Calculated properties

Task: estimate the N12 result for Mg6STe5 [C2/m, no. 12].
Answer: incompressibility 51 GPa

Task: estimate the MACE-MPA-0+D3(BJ) (machine-learned potential) result for Ca2SCl2 [R-3m].
Answer: incompressibility 24 GPa

Q: What does r2SCAN give for Cu3NiSe3Te [R3m, no. 160]?
A: The incompressibility is 31 GPa.

Q: What does MACE-MPA-0 (machine-learned potential) give for FeRh2Ti3 [P4/mmm, no. 123]?
A: The incompressibility is 170 GPa.

Q: What does r2SCAN give for LaO6Y3 [Cm, no. 8]?
A: The incompressibility is 135 GPa.

Task: estimate the PBEsol result for AlCuGe [F-43m, no. 216].
Answer: incompressibility 99 GPa

Task: estimate the PET-OMAD-S (machine-learned potential) result for BLaNPt [P4/nmm, no. 129].
Answer: incompressibility 156 GPa

Q: What does PET-MAD-S 1.6 (machine-learned potential) give for Al6Sc2Zr [P6/mmm, no. 191]?
A: The incompressibility is 88 GPa.

Q: What does PBEsol give for ordered Hf1.25Zr0.75N [Cm, no. 8]?
A: The incompressibility is 173 GPa.

Q: What does PBEsol give for Fe6MnNi2Pt [P4mm, no. 99] (remark: doubtful: it relaxed to a cell whose proportions differ from the given one's by over 8%)?
A: The incompressibility is 197 GPa.

Q: What does SevenNet-0+D3(BJ) (machine-learned potential) give for Ba2Sr2N2FBr [P2/m]?
A: The incompressibility is 48 GPa.

Task: estimate the PBEsol result for MnPdGa2 [P4/mmm].
Answer: incompressibility 156 GPa

Task: estimate the PET-OMAD-S (machine-learned potential) result for ordered MgIn4.5Ga0.5 [P4/mmm, no. 123].
Answer: incompressibility 43 GPa

Q: What does PBEsol give for Ti2FeIr [P4/mmm]?
A: The incompressibility is 217 GPa.

Q: What does PET-OMAD-S (machine-learned potential) give for AgCaGa4 [C2/m, no. 12]?
A: The incompressibility is 60 GPa.

Q: What does MACE-MPA-0 (machine-learned potential) give for Pd2Ni2SnGe [P-1]?
A: The incompressibility is 135 GPa.

Task: estimate the rVV10 result for Mo5S7SeTe2 [Cm, no. 8].
Answer: incompressibility 51 GPa

Task: estimate the SevenNet-l3i5 (machine-learned potential) result for AuNbTa4 [Amm2, no. 38].
Answer: incompressibility 191 GPa

Task: estimate the PBEsol result for CrTa3 [P4/mmm, no. 123].
Answer: incompressibility 217 GPa

Q: What does LC-ωPBE give for LuPo6Rb3Sc2 [C2/m, no. 12]?
A: The incompressibility is 31 GPa.

Task: estimate the PBEsol result for BaSb2Zn2 [P4/nmm, no. 129].
Answer: incompressibility 51 GPa

Task: estimate the PET-OMat-S (machine-learned potential) result for BaCaAs2 [P-62m].
Answer: incompressibility 38 GPa

Task: estimate the PET-OMAD-S (machine-learned potential) result for C2Hf5N4Ti3 [P1, no. 1].
Answer: incompressibility 200 GPa

Task: estimate the MACE-MPA-0 (machine-learned potential) result for Al5Cu3Ru2 [C2/m, no. 12].
Answer: incompressibility 127 GPa

Q: What does MACE-MPA-0 (machine-learned potential) give for Li2La4AgAuO4Se4 [I-42m]?
A: The incompressibility is 69 GPa.

Q: What does PBEsol give for In5NiRh4 [P4/mmm, no. 123]?
A: The incompressibility is 166 GPa.

Task: estimate the MACE-MPA-0 (machine-learned potential) result for RuCo4Rh4 [Cm].
Answer: incompressibility 235 GPa

Task: estimate the SevenNet-0 (machine-learned potential) result for Se3Sn2Sr [P-3m1, no. 164].
Answer: incompressibility 44 GPa

Q: What does r2SCAN give for Cs6AgAuO2 [P-6m2]?
A: The incompressibility is 9 GPa.

Task: estimate the PET-OMat-S (machine-learned potential) result for CoCuGe2Hf2 [P3m1, no. 156].
Answer: incompressibility 140 GPa

Q: What does PET-OMat-S (machine-learned potential) give for AlCo2Ti [Imm2, no. 44]?
A: The incompressibility is 164 GPa.

Q: What does PET-MAD-S 1.6 (machine-learned potential) give for In3Ga2P5 [Imm2]?
A: The incompressibility is 70 GPa.